Simulation summary

Crystal & Space group & Case & Method & Electronic DOS in a window of about ±0.4 eV centered on the Fermi energy [states/eV per atom] & Spin polarisation in the vicinity of the Fermi level [%] & M_tot per cell [μ_B] & Maximum spin magnetic moment on a single atom [μ_B] \\
\hline
AlNiPdRh & #216 & Cu replacing Ni (CuNi), 1 in 8 & r2SCAN+rVV10 & 0.640 & -61.16 & 7.364 & 0.914 \\